[rev-vdW-DF2] SiH2F adsorbed on Mo(321): minimum adsorbate–surface Si–Mo distance = 2.52 Å, minimum adsorbate–surface H–Mo distance = 1.86 Å, d(F–Si) in the adsorbate = 1.64 Å, d(Si–H) in the adsorbate = 1.69 Å